First-principles data

SrCa3Rh6Mg2 (space group R3m)
functional: PET-OMat-S (machine-learned potential)
shear sound speed (polycrystalline): 2.218 km s⁻¹
θ<sub>D</sub> from the mean sound velocity: 275.9 K

Au<sub>3</sub>NbSe<sub>2</sub>Te<sub>2</sub> (space group Cmm2, #35)
functional: HSE
shear sound speed (polycrystalline): 1.518 km s⁻¹
θ<sub>D</sub> from the mean sound velocity: 162.1 K

Ba<sub>2</sub>CaZn<sub>3</sub>O<sub>3</sub>S<sub>3</sub> (space group R3, #146)
functional: LC-ωPBE
shear sound speed (polycrystalline): 2.573 km s⁻¹
θ<sub>D</sub> from the mean sound velocity: 317.8 K

CsRbLi2ZrSe4 (space group P2)
functional: GGA-PBEsol
shear sound speed (polycrystalline): 1.612 km s⁻¹
θ<sub>D</sub> from the mean sound velocity: 171.3 K

MgZnCdSe2Te (space group P1)
functional: r²SCAN
shear sound speed (polycrystalline): 1.971 km s⁻¹
θ<sub>D</sub> from the mean sound velocity: 217.1 K

Zn<sub>2</sub>CdAl<sub>2</sub>Se<sub>6</sub> (space group P1, #1)
functional: SevenNet-0 (machine-learned potential)
shear sound speed (polycrystalline): 1.966 km s⁻¹
θ<sub>D</sub> from the mean sound velocity: 220.3 K

CoIr<sub>5</sub> (space group P4/mmm, #123)
functional: GGA-PBEsol
shear sound speed (polycrystalline): 3.260 km s⁻¹
θ<sub>D</sub> from the mean sound velocity: 452.3 K

Ba<sub>6</sub>Bi<sub>3</sub>IBr<sub>2</sub> (space group C2/m, #12)
functional: GGA-PBEsol
shear sound speed (polycrystalline): 1.469 km s⁻¹
θ<sub>D</sub> from the mean sound velocity: 139.3 K

MoCo4 (space group I4/m)
functional: GGA-PBEsol
shear sound speed (polycrystalline): 3.477 km s⁻¹
θ<sub>D</sub> from the mean sound velocity: 518.1 K

Bi<sub>4</sub>O<sub>4</sub>TeSe (space group Cmmm, #65)
functional: PET-OMAD-S (machine-learned potential)
shear sound speed (polycrystalline): 1.750 km s⁻¹
θ<sub>D</sub> from the mean sound velocity: 218.8 K

Sr3Ca5N4F4 (space group Cm)
functional: GGA-PBEsol
shear sound speed (polycrystalline): 3.106 km s⁻¹
θ<sub>D</sub> from the mean sound velocity: 403.1 K

Ca<sub>2</sub>CuPt<sub>3</sub> (space group R-3m, #166)
functional: r²SCAN
shear sound speed (polycrystalline): 2.218 km s⁻¹
θ<sub>D</sub> from the mean sound velocity: 281.9 K

Na<sub>2</sub>HgBrCl<sub>3</sub> (space group Amm2, #38)
functional: PET-OMAD-S+D3(BJ) (machine-learned potential)
shear sound speed (polycrystalline): 1.607 km s⁻¹
θ<sub>D</sub> from the mean sound velocity: 184.6 K

CuCo<sub>5</sub> (space group P-62m, #189)
functional: r²SCAN
shear sound speed (polycrystalline): 3.043 km s⁻¹
θ<sub>D</sub> from the mean sound velocity: 459.5 K

GaAlAsSb (space group Pmm2, #25)
functional: r²SCAN
shear sound speed (polycrystalline): 2.869 km s⁻¹
θ<sub>D</sub> from the mean sound velocity: 320.1 K

VWCuPt (space group Pmmm, #47)
functional: HSE
shear sound speed (polycrystalline): 2.362 km s⁻¹
θ<sub>D</sub> from the mean sound velocity: 329.5 K

ordered Ta<sub>0.25</sub>Nb<sub>0.75</sub>As (space group C2, #5)
functional: PET-OMAD-S (machine-learned potential)
shear sound speed (polycrystalline): 2.933 km s⁻¹
θ<sub>D</sub> from the mean sound velocity: 377.5 K

Hf2Co4AgAu (space group I4/mmm)
functional: PET-OMat-S (machine-learned potential)
shear sound speed (polycrystalline): 2.589 km s⁻¹
θ<sub>D</sub> from the mean sound velocity: 353.1 K

AlGaS<sub>3</sub> (space group Cc, #9)
functional: PET-OMat-S+D3(BJ) (machine-learned potential)
shear sound speed (polycrystalline): 3.030 km s⁻¹
θ<sub>D</sub> from the mean sound velocity: 360.8 K

Cs<sub>2</sub>RbKCl<sub>3</sub>F (space group Pm, #6)
functional: GGA-PBEsol
shear sound speed (polycrystalline): 1.289 km s⁻¹
θ<sub>D</sub> from the mean sound velocity: 131.4 K

SrCa<sub>3</sub>Te<sub>3</sub>S (space group Amm2, #38)
functional: PET-MAD-S 1.6 (machine-learned potential)
shear sound speed (polycrystalline): 2.555 km s⁻¹
θ<sub>D</sub> from the mean sound velocity: 267.8 K

WAlS<sub>4</sub> (space group P2<sub>1</sub>/c, #14)
functional: r²SCAN
shear sound speed (polycrystalline): 3.320 km s⁻¹
θ<sub>D</sub> from the mean sound velocity: 413.5 K

LiAg<sub>2</sub>Cu<sub>2</sub> (space group Cmcm, #63)
functional: GGA-PBEsol
shear sound speed (polycrystalline): 2.097 km s⁻¹
θ<sub>D</sub> from the mean sound velocity: 291.7 K

TaNb<sub>3</sub>V<sub>4</sub>Al<sub>4</sub> (space group Pmm2, #25)
functional: SevenNet-0 (machine-learned potential)
remark: doubtful: it relaxed to a cell whose proportions differ from the given one's by over 8%
shear sound speed (polycrystalline): 2.751 km s⁻¹
θ<sub>D</sub> from the mean sound velocity: 366.3 K

Co5Al4Ge (space group P4/mmm)
functional: GGA-PBEsol
shear sound speed (polycrystalline): 3.741 km s⁻¹
θ<sub>D</sub> from the mean sound velocity: 552.3 K

Ru3Zn (space group Pmmm)
functional: HSE
shear sound speed (polycrystalline): 3.386 km s⁻¹
θ<sub>D</sub> from the mean sound velocity: 474.3 K

Na3Sr2CaAsSb2 (space group Amm2)
functional: PET-OMat-S (machine-learned potential)
shear sound speed (polycrystalline): 2.183 km s⁻¹
θ<sub>D</sub> from the mean sound velocity: 232.8 K

Mg<sub>3</sub>Zn<sub>3</sub>S<sub>2</sub>Te<sub>2</sub>Se<sub>2</sub> (space group Cm, #8)
functional: GGA-PBEsol
shear sound speed (polycrystalline): 2.155 km s⁻¹
θ<sub>D</sub> from the mean sound velocity: 246.4 K

PdRh<sub>3</sub>Co<sub>6</sub> (space group Amm2, #38)
functional: PET-OMat-S (machine-learned potential)
shear sound speed (polycrystalline): 3.110 km s⁻¹
θ<sub>D</sub> from the mean sound velocity: 445.1 K

Rh3Pd3Zn3InGa2 (space group Cmm2)
functional: PET-OMat-S (machine-learned potential)
shear sound speed (polycrystalline): 2.120 km s⁻¹
θ<sub>D</sub> from the mean sound velocity: 289.6 K

Mn<sub>2</sub>PtGe (space group P4/mmm, #123)
functional: HSE
shear sound speed (polycrystalline): 2.117 km s⁻¹
θ<sub>D</sub> from the mean sound velocity: 282.1 K

Ti<sub>4</sub>Ni<sub>4</sub>In<sub>2</sub>BiSb (space group I-4, #82)
functional: PET-OMat-S (machine-learned potential)
shear sound speed (polycrystalline): 2.776 km s⁻¹
θ<sub>D</sub> from the mean sound velocity: 352.5 K